DFT-r2SCAN run on underdense amorphous InGaZnO4 of density 4.75 g/cm³, O atom (bonded to 1 In, 1 Ga and 1 Zn; 4.00 Å from the defect) at interstitial H (charge +1; as a hydroxyl; nearest metals Zn at 2.3 Å, Zn at 2.4 Å, In at 2.6 Å, Zn at 2.7 Å and Ga at 2.9 Å) (remark: such values missed their lab check; a learned potential made the glass) finished: ¹⁷O quadrupolar coupling constant C_Q = 5.08 MHz, asymmetry parameter η of the electric field gradient tensor = 0.28